DFT (r2SCAN) gives KC3 (space group P-3m1, #164) a volumetric mass density of 1.67 g/cm^3, a decomposition energy (negative if stable) of 7 meV atom⁻¹, a cohesive energy per atom of 5.96 eV per atom and a density of states at the Fermi level of 0.36 per eV per atom.

DFT (r2SCAN) predicts that NaTlF4 (space group I4_1/amd, #141) has a net magnetic moment μ of 0.0 μB/atom.

r²SCAN, of the electrons alone, at long wavelengths predicts that HgIn4P4S (space group R3m, #160) has a birefringence of 0.046 and a RI of 3.081.

DFT (r2SCAN) gives SrRu2P2 (space group I4/mmm) a volumetric mass density of 6.36 g/cm^3, a decomposition energy (negative if stable) of -220 meV atom⁻¹, a cohesive energy per atom of 5.27 eV per atom and a density of states at the Fermi level of 0.31 per eV per atom.